Computed values

amorphous Ga-Zn-O with Ga:Zn = 1:5, O atom (bonded to 4 Zn; 3.47 Å from the defect) at interstitial H (charge +1; as a hydroxyl; nearest metals Zn at 2.3 Å, Zn at 2.3 Å, Zn at 2.4 Å, Zn at 2.6 Å and Zn at 2.9 Å)
functional: r²SCAN
remark: such values missed their lab check; a learned potential made the glass
quadrupole coupling C_Q of ¹⁷O: -2.61 MHz
field-gradient asymmetry η: 0.12

amorphous In-Ga-Zn oxide (In:Ga:Zn = 3:2:1), O atom (bonded to 2 In, 1 Ga and 1 Zn; 3.24 Å from the defect) at an O vacancy (charge 0; the missing O was bonded to 1 In and 2 Ga; nearest metals Ga at 1.5 Å, Ga at 1.7 Å, In at 2.7 Å, Ga at 3.3 Å and Zn at 3.6 Å)
functional: r²SCAN
remark: such values missed their lab check; a learned potential made the glass; the sign means little, as η is near 1
quadrupole coupling C_Q of ¹⁷O: 2.68 MHz
field-gradient asymmetry η: 0.98

amorphous In-Zn-O with In:Zn = 2:1, O atom (bonded to 3 In and 2 Zn; 3.07 Å from the defect) at an O vacancy (charge +2; the missing O was bonded to 3 In and 1 Zn; nearest metals Zn at 2.0 Å, In at 2.4 Å, In at 2.5 Å, In at 2.6 Å and In at 3.3 Å)
functional: LAK on r2SCAN geometries
remark: such values missed their lab check; a learned potential made the glass
quadrupole coupling C_Q of ¹⁷O: -2.40 MHz

amorphous Ga-Zn-O with Ga:Zn = 5:1, O atom (bonded to 3 Ga; 3.01 Å from the defect) at an O vacancy (charge 0; the missing O was bonded to 3 Ga; nearest metals Ga at 1.5 Å, Ga at 1.7 Å, Ga at 2.4 Å, Ga at 3.1 Å and Ga at 3.4 Å)
functional: r²SCAN
remark: such values missed their lab check; a learned potential made the glass
quadrupole coupling C_Q of ¹⁷O: 5.39 MHz
field-gradient asymmetry η: 0.51

amorphous In-Ga-O with In:Ga = 1:5, O atom (bonded to 1 In and 2 Ga; 3.55 Å from the defect) at interstitial H (charge +1; as a hydroxyl; nearest metals Ga at 2.5 Å, Ga at 2.6 Å, In at 2.8 Å, Ga at 2.8 Å and In at 2.9 Å)
functional: LAK on r2SCAN geometries
remark: such values missed their lab check; a learned potential made the glass
quadrupole coupling C_Q of ¹⁷O: 5.25 MHz

amorphous In-Ga-Zn oxide (In:Ga:Zn = 1:4:1), O atom (bonded to 1 In, 1 Ga and 1 Zn; 3.01 Å from the defect) at an O vacancy holding one H (charge -1; as H on metal; the missing O was bonded to 3 Ga and 1 Zn; nearest metals Ga at 1.5 Å, Ga at 1.8 Å, Zn at 2.2 Å, Ga at 2.4 Å and Zn at 3.4 Å)
functional: r²SCAN
remark: such values missed their lab check; a learned potential made the glass; it may ionize in a larger cell; metals trap two of the electrons, and in HSE06 such forms are almost never as stable as charge +1
quadrupole coupling C_Q of ¹⁷O: 5.24 MHz
field-gradient asymmetry η: 0.45

amorphous In-Zn-O with In:Zn = 5:1, O atom (bonded to 4 In; 3.02 Å from the defect) at interstitial H (charge -1; as a hydroxyl; nearest metals Zn at 2.4 Å, In at 2.6 Å, In at 2.6 Å, In at 2.7 Å and In at 2.9 Å)
functional: r²SCAN
remark: such values missed their lab check; a learned potential made the glass; metals trap two of the electrons, and in HSE06 such forms are almost never as stable as charge +1; includes a lasting rearrangement of the glass
quadrupole coupling C_Q of ¹⁷O: 2.59 MHz
field-gradient asymmetry η: 0.65

amorphous In-Ga-Zn-O (In:Ga:Zn = 1:3:6), O atom (bonded to 1 In, 1 Ga and 1 Zn at 1.83 to 2.10 Å), sample 7, generated by quenching, no defect introduced
functional: r²SCAN
remark: such values missed their lab check; a learned potential made the glass; the sign means little, as η is near 1
quadrupole coupling C_Q of ¹⁷O: 4.13 MHz
field-gradient asymmetry η: 0.95

amorphous InGaZnO4 (cooled at 3 K/ps), O atom (bonded to 1 In and 2 Ga; to 1 In, 2 Ga and 1 Zn without the defect; 2.75 Å from the defect) at interstitial H (charge +1; as a hydroxyl; nearest metals Ga at 2.3 Å, Ga at 2.6 Å, In at 2.8 Å, Zn at 2.9 Å and In at 3.0 Å)
functional: LAK on r2SCAN geometries
remark: such values missed their lab check; a learned potential made the glass; includes a lasting rearrangement of the glass; the sign means little, as η is near 1
quadrupole coupling C_Q of ¹⁷O: 4.19 MHz

amorphous Ga-Zn-O with Ga:Zn = 2:1, O atom (bonded to 2 Ga and 1 Zn at 1.83 to 1.95 Å) (the highest in coupling of 4 such), sample 6, generated by quenching, no defect introduced
functional: HSE06 on r2SCAN geometries
remark: such values missed their lab check; a learned potential made the glass
quadrupole coupling C_Q of ¹⁷O: 5.77 MHz

amorphous In-Ga-Zn-O (In:Ga:Zn = 2:3:1), O atom (bonded to 1 In and 2 Ga; to 2 In and 1 Ga without the defect; 3.95 Å from the defect) at an O vacancy holding one H (charge +1; as H on metal; the missing O was bonded to 1 In, 2 Ga and 1 Zn; nearest metals Ga at 2.0 Å, Zn at 2.1 Å, In at 2.3 Å, Ga at 2.4 Å and Ga at 3.4 Å)
functional: LAK on r2SCAN geometries
remark: such values missed their lab check; a learned potential made the glass; includes a lasting rearrangement of the glass
quadrupole coupling C_Q of ¹⁷O: -3.77 MHz

amorphous In-Ga-O with In:Ga = 2:1, O atom (bonded to 2 In and 2 Ga at 2.03 to 2.25 Å), sample 4, generated by quenching, no defect introduced
functional: r²SCAN
remark: such values missed their lab check; a learned potential made the glass; the sign means little, as η is near 1
quadrupole coupling C_Q of ¹⁷O: 1.09 MHz
field-gradient asymmetry η: 0.98

amorphous In-Ga-Zn-O (In:Ga:Zn = 4:1:1), O atom (bonded to 3 In and 1 Zn; 3.96 Å from the defect) at interstitial H (charge +1; as a hydroxyl; nearest metals Ga at 2.7 Å, In at 2.7 Å, In at 2.8 Å, In at 2.9 Å and In at 3.0 Å)
functional: r²SCAN
remark: such values missed their lab check; a learned potential made the glass; includes a lasting rearrangement of the glass
quadrupole coupling C_Q of ¹⁷O: -3.99 MHz
field-gradient asymmetry η: 0.39

amorphous In-Ga-O with In:Ga = 3:1, O atom (bonded to 2 In and 1 Ga; to 3 In and 1 Ga without the defect; 2.79 Å from the defect) at an O vacancy holding two H (charge 0; as two H on metals; the missing O was bonded to 2 In and 2 Ga; nearest metals Ga at 1.8 Å, In at 2.3 Å, Ga at 2.5 Å, In at 2.6 Å and Ga at 3.5 Å)
functional: HSE06 on r2SCAN geometries
remark: such values missed their lab check; a learned potential made the glass
quadrupole coupling C_Q of ¹⁷O: 5.22 MHz

amorphous In-Ga oxide (In:Ga = 1:2), O atom (bonded to 1 In and 2 Ga at 1.81 to 2.28 Å) (the higher in coupling of 2 such), defect-free, quenched sample 8
functional: HSE06 on r2SCAN geometries
remark: such values missed their lab check; a learned potential made the glass
quadrupole coupling C_Q of ¹⁷O: 6.25 MHz